compound, space group, functional, remark, result
rubidium calcium chloride (Rb₂CaCl₄), "I4/mmm, tetragonal", GGA-PBEsol, -, directionally averaged hole effective mass (harmonic mean) 2.494 mₑ; Hill-averaged shear modulus G_H 9.37 GPa; Hill-averaged Young's modulus 24.34 GPa; elastic modulus C11 46.50 GPa; elastic modulus C12 4.95 GPa
Co₄P₄SeS₃, "R3, rhombohedral", r2SCAN+rVV10, -, directionally averaged hole effective mass (harmonic mean) 0.464 mₑ; ΔE_mix vs. P213 CoPS and P213 CoPSe 11.47 meV atom⁻¹
CsYSTe, R3m, WC, -, directionally averaged hole effective mass (harmonic mean) 0.385 mₑ
scandium indium yttrium nitride (Sc₂In₂YN₅), "R3̄m, rhombohedral", AM05, -, directionally averaged hole effective mass (harmonic mean) 0.415 mₑ
Mg3NBi, Pm-3m, r2SCAN+SOC, -, directionally averaged hole effective mass (harmonic mean) 0.115 mₑ
Na3TiF7, R3m, GGA-PBEsol, doubtful, directionally averaged hole effective mass (harmonic mean) 3.858 mₑ
zirconium titanium platinum silicide (ZrTiPt₂Si₂), "P4̄m2, tetragonal", r2SCAN+D3(BJ), -, directionally averaged hole effective mass (harmonic mean) 0.573 mₑ
K2Li2PbO4, C2/m, LDA, -, directionally averaged hole effective mass (harmonic mean) 2.825 mₑ
indium arsenate (InAsO₄), "C222₁, orthorhombic", r²SCAN, doubtful, directionally averaged hole effective mass (harmonic mean) 4.893 mₑ
Sr₂AlGa₃S₄Se₄, "Pm, monoclinic", r²SCAN, -, directionally averaged hole effective mass (harmonic mean) 0.770 mₑ; maximum zone-centre vibrational frequency of the computational cell 448.8 1/cm; ΔE_mix vs. Cccm SrGa₂S₂Se₂ and Cccm SrAl₂S₂Se₂ 0.797 meV atom⁻¹
magnesium mercury oxide (Mg₃HgO₄), "C2/m, monoclinic", GGA-PBEsol, -, directionally averaged hole effective mass (harmonic mean) 1.199 mₑ; Hill-averaged shear modulus G_H 61.02 GPa; Hill-averaged Young's modulus 160.4 GPa; Poisson's ratio (Hill) 0.314; polycrystalline longitudinal elastic wave velocity v_l 5.859 km/s
Mo₃S₅Te, "Cm, monoclinic", rev-vdW-DF2, -, directionally averaged hole effective mass (harmonic mean) 0.898 mₑ